DFT results

Y2InAl2N5 (space group R3m), on the lattice of Sc2InAl2N5
functional: B3LYP
theoretical lowest direct band-gap energy E$_{dir}$: 2.492 eV

gold cobalt arsenide (AuCoAs$_{2}$) (space group No. 164), (10$\bar{1}$0) in-plane biaxial strain of -1.5%
functional: PET-MAD-S 1.6 (machine-learned potential)
remark: doubtful: the cell's symmetry or starting geometry may have kept it from a lower structure
E$_{strained}$ − E$_{unstrained}$: -1.674 meV atom⁻¹

ordered Sn$_{0.5}$Si$_{0.5}$C (space group No. 186), uniaxially strained by -1% along [0001]
functional: DFT (PBE)
E$_{strained}$ − E$_{unstrained}$: 1.615 meV atom⁻¹
longitudinal stress in uniaxial tension (+) or compression (−): -3.877 GPa

barium hafnium carbide (BaHfC$_{2}$) (space group No. 160)
functional: DFT (PBEsol)
average v$_{F}$: 1.999 10⁵ m/s

OsSb2 (space group Pnnm), +2% uniaxial strain along [100]
functional: optB88-vdW
remark: doubtful
conduction-band effective mass: 0.74 m0

Li-Rh-Zn-Pb compound Li$_{4}$Rh$_{2}$ZnPb (space group No. 160)
functional: MACE-MPA-0 (machine-learned potential)
average volume per atom: 15.2 Å³/atom

strontium lead tin oxide (SrPbSn$_{2}$O$_{6}$) (space group No. 31)
functional: SevenNet-l3i5 (machine-learned potential)
bulk modulus B$_{0}$: 143 GPa

ordered PbZr$_{0.5}$Ti$_{0.5}$O$_{3}$ (space group No. 8)
functional: DFT (PBEsol)
enthalpy of formation: -2.45 eV atom⁻¹

sodium niobium selenide (Na$_{3}$NbSe$_{4}$) (space group No. 217)
functional: PET-OMat-S (machine-learned potential)
average volume per atom: 26.7 Å³/atom

NbWSSe3 (space group P3m1)
functional: GFN1-xTB (tight binding)
average volume per atom: 17.8 Å³/atom

ordered Ta$_{2.5}$Nb$_{0.5}$Sb (space group No. 115), (001) in-plane biaxial strain of +1%
functional: DFT (r2SCAN)
average volume per atom: 18.6 Å³/atom

ordered Ge$_{0.2}$Si$_{0.8}$C (space group No. 82), -3% strain along [110], no Poisson relaxation
functional: DFT (PBEsol)
average nearest-neighbor distance: 1.872 Å
minimum distance from C to its nearest neighbors: 1.860 Å
first-shell C bond distance (max.): 1.967 Å